Calculated properties

dissociation of adsorbed SiFN(CH3)2 into adsorbed SiN(CH3)2 and F on Ni/Si-terminated NiSi(010) (b < a < c setting); rev-vdW-DF2; Si-F distance in the transition state (breaking bond) 1.73 Å; magnitude of the transition state's imaginary frequency (rigid slab) 74 cm-1; net Bader charge on the adsorbate in the transition state 0.04 e; zero-point correction to the forward barrier -0.04 eV
SiF2CH3* → SiFCH3* + F* on Pt(111); rev-vdW-DF2; Si-F distance in the transition state (breaking bond) 2.57 Å; magnitude of the transition state's imaginary frequency (rigid slab) 138 cm-1; net Bader charge on the adsorbate in the transition state 0.35 e; zero-point correction to the forward barrier -0.05 eV